DFT results

Al3 O6 Sc1 (P-3m1, #164), biaxially strained by -3% in the (0001) plane; rigid-ion Morse (force field); average volume per atom 9 Å³ per atom
zinc-blende CdSe (F-43m); PBEsol; hole effective mass mh* harmonically averaged over directions 0.124 m_0; vs measured: CdSe (P63mc): hole mass 0.6 m_e (density-of-states)
Be1 S4 Zn3 (P3m1, #156), (11-20) in-plane biaxial strain of +2%, no out-of-plane cell relaxation; r2SCAN; hole effective mass mh* harmonically averaged over directions 0.555 m_0; ΔE vs. the undeformed cell 8.287 meV/atom; mean in-plane stress (negative in compression) 3.653 GPa
Hg4S2SeTe (P3m1); LDA; average volume per atom 28 Å³ per atom